DFT results

r2SCAN run on manganese platinum selenide MnPt15Se16 (#42) finished: shear modulus = 24 GPa, Young's modulus = 66 GPa
r2SCAN run on K2ZnSiTe4 (I-42m), (201) surface finished: surface energy = 0.29 J/m²
r2SCAN run on intermetallic ThAuAl2 (#63) finished: density = 9.64 g/cm³, energy above competing phases = 141 meV/atom, cohesive energy = 4.70 eV/atom, states at Fermi level = 0.65 per eV per atom
r2SCAN run on intermetallic AgAu4Sn (#12) finished: bulk modulus = 121 GPa
r²SCANh run on cadmium zinc sulfide CdZn26S27 (#216) finished: magnetic moment = 0.00 μB per atom
the study of a defect (r²SCAN, against HSE06's band edges) run on Ag3Sn2Ge3P6 (I-43m), interstitial Se finished: defect's formation energy in mid-gap, under the growth that favours it = 1.35 eV, interstitial's formation energy in mid-gap, from its element = 0.58 eV
r2SCAN run on Zn2SnGeP4 (I-4) finished: formation energy = -0.28 eV per atom
r2SCAN run on Fe4Co5Ge (C2/m), (101) surface finished: surface energy = 2.38 J/m²